First-principles data

| crystal | symmetry | system | theory | remark | result |
|---|---|---|---|---|---|
| gaseous Y(SiH3)Cl2 | - | name: dichloro(silyl)yttrium | ωB97X-D3(BJ) | - | zero-point energy 0.692 eV; lowest harmonic wavenumber 29 cm-1; highest harmonic wavenumber 2188 cm-1 |
| the gas-phase ligand exchange IrCp(CO)2 + AlCl3 → IrCl(CO)2 + AlCpCl2 | - | - | r2SCAN-D4 on a saddle from the learned potential OrbMol-v2 | not checked against measurements; DFT didn't confirm this saddle | transition-state electronic energy relative to the separated reactants (singlet path, step 1 of 2) 27.4 kJ/mol |
| amorphous In-Ga-Zn oxide (In:Ga:Zn = 1:3:6) | - | O atom (bonded to 1 In, 1 Ga and 1 Zn; 3.34 Å from the defect) at an O vacancy (charge +2; the missing O was bonded to 1 Ga and 3 Zn; nearest metals Zn at 1.9 Å, Zn at 2.4 Å, Ga at 2.8 Å, Zn at 3.0 Å and Zn at 3.1 Å) | r2SCAN meta-GGA | not checked against measurements; a learned potential made the glass; without the cell's charged background, about 0.2 eV higher per unit of positive charge; with the core hole its sign may differ | initial-state O 1s binding-energy shift (relative to its element's mean in the defect-free film) -0.37 eV; initial-state O 1s binding-energy shift (relative to the same atom without the defect) 0.08 eV |
| a-SiO2 with 1.4 free OH/nm² | - | ligand transfer O* + Htfac → O-H* + tfac* (tfac = trifluoroacetylacetonate), which hands tfac to a top Si atom (originally bonded to 4 O), 1.45 nm^2 surface supercell | HSE06-D3(BJ)//r2SCAN+rVV10 | not checked against measurements; one patch of a glass that a learned potential made; the site is in a strained three-membered ring; the surface is metastable, as it has a lower form | adsorption energy before reaction (negative if bound) -0.60 eV; reaction energy (from the separated reactants to the product, in the surface's lowest form found) -1.49 eV |
| WO + Cl⁺ + 2e⁻ channel in the electron ionization of gas-phase WOCl | - | - | CCSD(T)//ωB97X-D3(BJ) | not checked against measurements; some of this molecule's thresholds have a large triples correction; a ground state's spin is unsure | thermochemical threshold energy at 0 K 17.26 eV |
| Cl-loss channel forming Si(SiCl3)Cl2⁻ in DEA to gaseous Si2Cl6 | - | - | r2SCAN-D4//ωB97X-D3(BJ) | not checked against measurements | thermochemical threshold energy at 0 K 1.57 eV |
| Cl-decorated Σ13(431)/[-111] STGB in bcc-Mo | - | 0.99 solute atoms/nm² | RPBE | the same calculation in r2SCAN missed its lab check | segregation energy from its most stable site in bulk Mo (negative if bound) (most stable site) -1.40 eV |
| Ag | Fm-3m | free-standing (111) slab, 0.95 nm thick,, [1-21] transport, 4 ML slab, 300 K | PBEsol on rescaled r2SCAN geometries | not checked against measurements | ballistic conductance per width (Fermi level shifted by -0.2 eV) 10.6 G₀/nm; ballistic conductance per width (Fermi level shifted by -0.1 eV) 10.8 G₀/nm; ballistic conductance per width (Fermi level shifted by +0.1 eV) 10.8 G₀/nm; ballistic conductance per width (Fermi level shifted by +0.2 eV) 10.8 G₀/nm |
| GaP | - | vacancy–titanium complex (Va_{Ga}–Ti_{Ga}), in the lowest-energy configuration along its migration path | DFT (PBEsol) | not checked against measurements | lowest principal value of the elastic dipole (positive if it expands the crystal) (charge -2, Fermi level at the valence band top) -8.0 eV; middle principal value of the elastic dipole (positive if it expands the crystal) (charge -2, Fermi level at the valence band top) -6.0 eV; highest principal value of the elastic dipole (positive if it expands the crystal) (charge -2, Fermi level at the valence band top) -5.0 eV |
| clean W(110) | - | bis(cyclopentadienyl)dimethylhafnium adsorbed, simulation cell cross-section 1.13 nm² | transition-state theory on r2SCAN+rVV10 | the adsorbed molecule has a nearly broken bond | Arrhenius activation energy of molecular desorption (250 °C) 4.53 eV; log10 of the prefactor of molecular desorption in s⁻¹ (250 °C) 21.2; log10 of the rate constant of molecular desorption in s⁻¹ (150 °C) -32.7; log10 of the rate constant of molecular desorption in s⁻¹ (250 °C) -22.4; log10 of the rate constant of molecular desorption in s⁻¹ (350 °C) -15.4; log10 of the rate constant of molecular desorption in s⁻¹ (450 °C) -10.4 |
| clean Pt(111) | - | tetrakis(dimethylamido)hafnium adsorbed on a full inhibitor layer of (dimethylamino)trimethylsilane (bound by SiMe3(NMe2) → SiC5H14N* + ½ H2; 1.8 per nm²), 1.67 nm² surface unit cell, gas-phase pressure of 10 Pa | transition-state theory on r2SCAN+rVV10 | not checked against measurements; with estimated vibrations | log10 of the equilibrium fractional coverage by the intact molecule, ignoring reactions (250 °C) -8.5 |
| the reaction HMe-amd* → Me-amd* + H* on Al/Rh-terminated RhAl(110) | - | HMe-amd: N,N'-dimethylacetamidine, Me-amd: N,N'-dimethylacetamidinate | RPBE//rev-vdW-DF2 | the reactant is unbound in this method, so this means little | activation barrier from the adsorbed reactant 0.15 eV |
| the reaction CH3CH(CH2)CH3* → CH3C(CH2)CH3* + H* on Al/Ni-terminated NiAl(110) | - | - | r2SCAN+rVV10//rev-vdW-DF2 | not checked against measurements | reaction energy (each species adsorbed separately) -0.09 eV |
| [Sn(H2O)5]²⁺(aq) + F⁻(aq) ⇌ [SnF(H2O)3]⁺(aq) + 2 H2O | - | - | ωB97M-V/SMD//B3LYP-D4 with 12 explicit outer waters plus a DLPNO-CCSD(T) correction found without them | the same calculation in ωB97M-V/SMD missed its lab check; the method's mean absolute error on like measurements is 2.3 log units | log10 of the binding constant at 25 °C 7.3 |
| rutile TiO2 with 1 Al_Ti and 1 H_i per 8-f.u. cell | - | lowest-energy site configuration examined, film of (110) orientation biaxially strained to 0%, P1 space group, axes as in ideal rutile with b ≥ a | r2SCAN+rVV10 | this method missed its lab check; the cell is polar, so this may be a frozen ferroelectric's response; r2SCAN+rVV10 missed a lab check of how strain shifts anatase's soft mode; undoped rutile TiO2 comes out much too soft | soft-mode frequency along a 127 cm-1; soft-mode frequency along b 102 cm-1; soft-mode frequency along c 109 cm-1; soft-mode share of the ionic permittivity along a 0.16; soft-mode share of the ionic permittivity along b 0.23; soft-mode share of the ionic permittivity along c 0.25 |
| the hcp Ru(0001) / 15 atomic planes of Ta-terminated rock-salt TaN(111) / hcp Ru(0001) junction | - | listed from the bottom up, matched at 4:3:4 surface cells, strained by up to 0.3%, each crystal's close-packed rows turned from the last one's by 30° then 30° | RPBE | the same calculation in r2SCAN missed its lab check; an idealized interface; a lower structure may exist | work of adhesion (between the TaN and the upper Ru) 5.06 J/m² |
| capacitor stack at 0 V (film: wurtzite AlN (0001), both electrodes: Co (0001)) | - | 8 cation planes thick, hcp Co strained to fit the film, abrupt single-domain model, at the interface that the polarization points away from | r2SCAN+rVV10 | not checked against measurements; an electrode reconstructed | distance from the film's outermost cations to the electrode's first plane 2.51 Å; buckling of the electrode's first plane 0.20 Å; Bader charge of the nearer half of the electrode 3.44 e/nm²; mean magnetic moment in the electrode's first plane 1.83 μB; mean Bader charge of the film's outermost N -2.12 e; greatest height of the film's N beyond its outermost cations 0.70 Å |
| cyclo[CCHCHCHCH] adsorbed on Si-terminated CoSi2(111) precovered with 2.0 Co(Cp) per nm² | - | 1.49 nm² cell | rev-vdW-DF2 | this method missed its lab check on clean surfaces | formation energy (against CH4(g) and H2(g)) 5.75 eV |
| isolated slab with 3 metal-atom layers built from bulk non-polar Pbcn Hf0.5Zr0.5O2 in the (011) orientation | - | bare slab with cations ordered in alternating Hf and Zr planes, Miller indices for a 4.9 × 5.7 × 5.2 Å cell | r2SCAN+rVV10 | not checked against measurements; it may have no barrier to the lower form; only metastable | mean bond length of O bound to 2 cations (at the face with the lower vacuum level) 1.98 Å; mean Bader charge of O bound to 2 cations (at the face with the lower vacuum level) -1.24 e; mean bond length of O bound to 3 cations (at the face with the lower vacuum level) 2.11 Å; mean Bader charge of O bound to 3 cations (at the face with the lower vacuum level) -1.32 e |
| a bilayer of α-In2Se3-type Ga2S3 (fourfold side down) on α-In2Se3-type Ga2S3 (fourfold side up) in AcBbA BcCaB stacking | - | sites lettered from the bottom, anions in capitals | HSE06 on r2SCAN+rVV10 geometries | not checked against measurements | mean electrostatic potential at the upper layer's atoms minus the lower's -2.7 mV |
| the gas-phase oxidative addition RhCl(PF3) + H2O → RhH(OH)Cl(PF3) | - | - | PBE0-D3(BJ)//ωB97X-D3(BJ) | the same calculation in ωB97M-V missed its lab check on activation energies | activation enthalpy at 298 K (from separated reactants, triplet path) 129.6 kJ/mol |
| splitting of a free, rearranged SbH2Cl⁺ ion into neutral SbHCl and a singly charged hydrogen cation | - | - | ωB97M-V//ωB97X-D3(BJ) | not checked against measurements | dissociation energy at 0 K 7.03 eV |
| polar orthorhombic (space group No. 29) HfO2 with Sn on 6.25% of cation sites and uncompensated V_O on 1.56% of the O sublattice | - | 0 GPa, Hf30Sn2O63 quasirandom supercell, single configuration, single domain, 1-axis on the long axis, 3-axis on the polarization vector as defined from cubic fluorite | DFT (PBEsol) | not checked against measurements | elastic constant C44 86 GPa; elastic constant C55 83 GPa; elastic constant C66 120 GPa |
| a-InGaZnO (In:Ga:Zn = 4:2:3) | - | O atom (neighbours Zn at 2.02 Å (which has 4 O), In at 2.04 Å (5 O), Zn at 2.11 Å (5 O), In at 2.12 Å (6 O)), pristine, quenched model 1 | r2SCAN ΔSCF | not checked against measurements; a learned potential made the glass | core-level O 1s binding-energy shift (relative to its element's mean in the defect-free film) -0.66 eV |